{"formula": "Y₂Si₂O₇ (amorphous)", "case": "reaction Y-O + NH3 → Y-NH2 + H-O of one molecule with one Y-O bond, at one 2.3 Å bond picked as typical, with the attacked Y bonded to 7 O, and the leaving O to 1 Si and 3 Y at angles of 98°, 105° and 129° to the bond, in the product", "xc": "r2SCAN+rVV10", "remark": "a learned potential made the glass; other bonds change too; the attacked bond doesn't fully break", "net charge on the attacked Y by Bader partitioning [e]": 2.26, "Bader charge on the leaving O atom [e]": -1.51, "atoms-in-molecules (AIM) net charge of the molecule's nitrogen [e]": -1.45, "Bader charge on the transferred H atom [e]": 0.65}
{"formula": "Y₂O₃ (amorphous)", "case": "reaction Y-O + H2 → Y-H + H-O of one molecule with one Y-O bond, at one 2.29 Å bond picked for a low transition state, with the attacked Y bonded to 6 O, and the leaving O to 3 Y at angles of 104° and 151° to the bond, before the molecule comes", "xc": "r2SCAN+rVV10", "remark": "a learned potential made the glass", "net charge on the attacked Y by Bader partitioning [e]": 2.21, "Bader charge on the leaving O atom [e]": -1.44}